Crystal & Symmetry & Case & Method & Remark & ΔEf [eV] \\
\hline
Al2PAs & R3m & neutral P-on-As antisite, 64-atom cell, from the pure elements & PET-OMat-S (machine-learned potential) & - & -0.32 \\
tetragonal Zr2CN & P4/mmm & neutral antisite C on the N sublattice, 32-atom cell, from the pure elements & PET-OMat-S (machine-learned potential) & - & 1.78 \\
rhombohedral BiFeO3 & R3c & neutral antisite Fe on the Bi sublattice, 30-atom cell, from the pure elements & DFT (PBE) & - & 1.16 \\
monoclinic SnGe3Se2Te2 & Pm & neutral antisite Sn on the Te sublattice (6-fold site), 32-atom cell, from the pure elements & DFT (PBE) & - & 1.43 \\
TaMoN2 & P-3m1 & neutral C interstitial, 32-atom cell, from the pure elements & DFT (r2SCAN) & doubtful: it includes the strain energy of another functional's geometry & 3.44 \\
rhombohedral GeSi2N4 & R3m & neutral N vacancy (site 1 of 4), 28-atom cell, from the pure elements & DFT (PBE) & - & 2.71 \\
tetragonal AlAs & I-4m2 & neutral Al interstitial, under -1% of biaxial strain in the (001) plane, 32-atom cell, Al-rich & DFT (LDA) & doubtful: it includes the strain energy of another functional's geometry & 3.38 \\
tetragonal SrNi2As2 & I4/mmm & neutral As vacancy, under +1.2% of biaxial strain in the (001) plane (on the ordered crystal's own axes), 25-atom cell, from the pure elements & DFT (PBE) & - & 1.74 \\
orthorhombic RbTlTe & Pnma & neutral Tl interstitial, 24-atom cell, from the pure elements & PBEsol+D3(BJ) & doubtful: it includes the strain energy of another functional's geometry & 0.89 \\
CdHgSeTe & P3m1 & neutral Hg-on-Se antisite, 36-atom cell, from the pure elements & DFT (LDA) & doubtful: it includes the strain energy of another functional's geometry & 3.39 \\
rhombohedral NaLiNb2O6 & R3 & neutral Li vacancy, 40-atom cell, from the pure elements & DFT (PBE) & doubtful: it includes the strain energy of another functional's geometry & 5.04 \\
cubic BAs & - & neutral antisite B on the As sublattice, 32-atom cell, As-rich & PET-OMat-S (machine-learned potential) & - & 2.09 \\
HfS2 & - & neutral Hf vacancy in a sheet, 36-atom cell, S-rich & DFT (PBE) & - & 2.52 \\
V2CoNiSi2 & R3m & neutral Ni vacancy, 24-atom cell, from the pure elements & LAK & doubtful: it includes the strain energy of another functional's geometry & 0.51 \\
trigonal Ga2AlP3 & P3m1 & neutral Ga interstitial, 36-atom cell, from the pure elements & DFT (PBE) & doubtful: it includes the strain energy of another functional's geometry & 3.02 \\
orthorhombic Ti4PtAl7 & Pmmm & neutral Ti vacancy (next to 10 Al and 2 Ti), 24-atom cell, from the pure elements & PET-OMAD-S (machine-learned potential) & - & 2.15 \\
trigonal MgGeN2 & P3m1 & neutral Ge interstitial, under +1.6% of biaxial strain in the (0001) plane (on the ordered crystal's own axes), 36-atom cell, from the pure elements & MACE-MPA-0 (machine-learned potential) & - & 5.11 \\
rhombohedral Y3Pd4 & R-3 & neutral N at an interstitial site, 28-atom cell, Y-rich & PET-OMAD-S (machine-learned potential) & - & -0.46 \\
rhombohedral Al7Te10 & R32 & neutral Te vacancy (site 1 of 5), 34-atom cell, Te-rich & PBE+D3(BJ) & doubtful: it includes the strain energy of another functional's geometry & 2.59 \\
rhombohedral Ge3Si3N8 & R-3m & neutral antisite Ge on the Si sublattice (4-fold site), 28-atom cell, from the pure elements & PET-OMat-S+D3(BJ) (machine-learned potential) & - & 2.02 \\
cubic TaNb3C4 & Pm-3m & neutral antisite Nb on the Ta sublattice, 32-atom cell, from the pure elements & DFT (PBEsol) & - & 0.10 \\
tetragonal WSi2 & I4/mmm & neutral Si vacancy, 27-atom cell, Si-rich & DFT (PBEsol) & doubtful: it includes the strain energy of another functional's geometry & 2.95 \\
ZrP2 & Pnma & neutral Zr-on-P antisite (6-fold site), 24-atom cell, P-rich & MACE-MPA-0 (machine-learned potential) & - & 4.17 \\
orthorhombic InAlPSb & Pmm2 & neutral antisite P on the Al sublattice, 32-atom cell, from the pure elements & PET-OMAD-S (machine-learned potential) & - & 1.94 \\